Crystal; Space group; Case; Method; Remark; E_ads per O atom (vs. ½ O2, negative = exothermic, ZPE excluded) [eV]
Al-Sc compound Al3Sc; No. 221; free-standing (111) slab, 1.89 nm thick,, thickness: 8 atomic layers, adsorbate: O (ordered, top side only), coverage: 3.5 atoms/nm²; PBEsol on rescaled r²SCAN geometries; not checked against measurements; -4.67
CoSi2; Fm-3m; free-standing 1.13 nm thick (110) film, 6 atomic layers, with 5 O atoms/nm² adsorbed in an ordered layer on the top face; RPBE on rescaled r²SCAN geometries; not checked against measurements; -3.28
Cu; Fm-3m; free-standing 0.62 nm thick (111) film, 3 atomic layers, with 9 O atoms/nm² adsorbed in an ordered layer on the top face; r2SCAN; "not checked against measurements; magnetic here, unlike the bulk, perhaps spuriously"; -1.12
IrAl; Pm-3m; free-standing 0.64 nm thick (110) film, 3 atomic layers, with 7.9 O atoms/nm² adsorbed in an ordered layer on the top face; r2SCAN; not checked against measurements; -3.07
Ru; No. 194; free-standing (0001) slab, 2.99 nm thick,, thickness: 14 atomic layers, adsorbate: O (ordered, top side only), coverage: 7.9 atoms/nm²; PBEsol on rescaled r²SCAN geometries; not checked against measurements; -2.91
molybdenum silicide MoSi2; No. 139; free-standing (110) slab, 0.68 nm thick,, thickness: 3 atomic layers, adsorbate: O (ordered, top side only), coverage: 5.6 atoms/nm²; PBEsol on rescaled r²SCAN geometries; not checked against measurements; -3.25
NbAs; I41md; free-standing 0.59 nm thick (001) film, 4 atomic layers, unlike faces with the top one Nb-terminated, with 8.3 O atoms/nm² adsorbed in an ordered layer on the top face; RPBE on rescaled r²SCAN geometries; not checked against measurements; -3.81
Ta; No. 229; free-standing (110) slab, 0.7 nm thick,, thickness: 3 atomic layers, adsorbate: O (ordered, top side only), coverage: 6.5 atoms/nm²; r2SCAN; not checked against measurements; -5.12
Rh-Al compound RhAl; No. 221; free-standing (110) slab, 0.63 nm thick,, thickness: 3 atomic layers, adsorbate: O (ordered, top side only), coverage: 8 atoms/nm²; r2SCAN; not checked against measurements; -3.15
Rh; No. 225; free-standing (111) slab, 0.66 nm thick,, thickness: 3 atomic layers, adsorbate: O (ordered, top side only), coverage: 8 atoms/nm²; r2SCAN; "not checked against measurements; magnetic here, unlike the bulk, perhaps spuriously"; -1.89
Ir; No. 225; free-standing (110) slab, 0.68 nm thick,, thickness: 5 atomic layers, adsorbate: O (ordered, top side only), coverage: 9.5 atoms/nm²; RPBE on rescaled r²SCAN geometries; not checked against measurements; -1.66
Ru-Al compound RuAl; No. 221; free-standing (111) slab, 0.78 nm thick,, 9 atomic layers thick, Al-terminated top and bottom, top side covered with 6.5 ordered O adatoms per nm²; r2SCAN; not checked against measurements; -2.77
Ni-Al compound NiAl; No. 221; free-standing (110) slab, 1.21 nm thick,, thickness: 6 atomic layers, adsorbate: O (ordered, top side only), coverage: 8.6 atoms/nm²; PBEsol on rescaled r²SCAN geometries; not checked against measurements; -3.50
titanium silicide TiSi2; No. 70; free-standing (001) slab, 1.07 nm thick,, a < b < c, 5 atomic layers thick, ordered O adlayer on the top surface at 5.1 atoms/nm²; RPBE on rescaled r²SCAN geometries; not checked against measurements; -3.13
CoSi; P213; free-standing 0.66 nm thick (100) film, 12 atomic layers, both faces Co/Si-terminated and cut 0.87 Å above the next Co/Si layer, with 5.2 O atoms/nm² adsorbed in an ordered layer on the top face; RPBE on rescaled r²SCAN geometries; not checked against measurements; -2.37
W; Im-3m; free-standing 0.67 nm thick (110) film, 3 atomic layers, with 7 O atoms/nm² adsorbed in an ordered layer on the top face; RPBE on rescaled r²SCAN geometries; not checked against measurements; -3.80